First-principles data

Calculations on monoclinic (P21/c) Hf0.5Zr0.5O2 with Sc on 6.25% of the cation sites and compensating vacancies on 1.56% of the O sites (clamped to the polar phase's (001) plane at -2% biaxial strain, in its own lowest orientation, one quasi-random Hf15Zr15Sc2O63 cell) with LDA (remark: not checked against measurements) yield an energy relative to the polar Pca21 film of -30.5 meV per formula unit.